Calculated properties

MnS6F2 (C2/m), sheet, 1 layer by HSE06+D3 (remark: not the ground state) => largest spin moment on one atom 4.614 μB
Al₄Ta₇ZrC₄ (No. 8) by r²SCAN => formation energy -0.64 eV per atom
ordered K₀.₂Na₀.₈I (No. 71), calcium atom occupying a potassium lattice site, 1 out of 5 by PET-OMAD-S (machine-learned potential) => substitution energy -1.01 eV
TaI₃Br (No. 12) by HSE06+D3 => lattice constant a 13.48 Å, lattice constant b 7.502 Å, lattice constant c 9.458 Å, density 5.873 g/cm³, mean distance to the nearest neighbour 2.676 Å, β of the conventional cell 130.7 °